DFT results

ordered YSc$_{0.5}$In$_{0.5}$N$_2$ in I4/mmm, -1% equibiaxial strain in (110); GGA-PBE; ε$_⊥$ (normal to the (110) plane) 0.561 %
Ca3Hg2 in P4/mbm, +1.5% biaxial strain in the (110) plane; GGA-PBE; ε$_⊥$ (normal to the (110) plane) -1.430 %
tetragonal lead titanate in P4mm, -2% equibiaxial strain in (110); GGA-PBE; ε$_⊥$ (normal to the (110) plane) 0.894 %
Br2 Cl1 Cs1 Pb1 in P4/mmm, +1% equibiaxial strain in (110); LDA; ε$_⊥$ (normal to the (110) plane) -1.051 %
Pt6AgIn in P4/mmm, +2% biaxial strain in the (110) plane; r²SCAN; ε$_⊥$ (normal to the (110) plane) -1.978 %
ordered PbHf$_{0.5}$Zr$_{0.5}$O$_3$ in P4mm, -1.6% equibiaxial strain in (110); r²SCAN; ε$_⊥$ (normal to the (110) plane) 1.063 %
Co1 Ge1 Ru1 Si1 in P4mm, -3% equibiaxial strain in (110); GGA-PBEsol; ε$_⊥$ (normal to the (110) plane) 2.047 %
SnSiO4 in I-4, -0.5% biaxial strain in the (110) plane; GGA-PBEsol; ε$_⊥$ (normal to the (110) plane) 0.372 %
ordered Ba$_{0.5}$Ca$_{0.5}$TiO$_3$ in P4/mmm, -0.8% equibiaxial strain in (110); GGA-PBE; ε$_⊥$ (normal to the (110) plane) 0.490 %
Co6 Fe1 Pt1 in P4/mmm, -0.75% equibiaxial strain in (110); GGA-PBEsol; ε$_⊥$ (normal to the (110) plane) 0.545 %
yttrium oxide (Y$_2$O$_3$) in P-42$_1$c, +1.6% equibiaxial strain in (110); r²SCAN; ε$_⊥$ (normal to the (110) plane) -1.154 %
stannous fluoride (SnF$_2$) in P4$_1$2$_1$2, +1% equibiaxial strain in (110); GGA-PBE; ε$_⊥$ (normal to the (110) plane) -0.093 %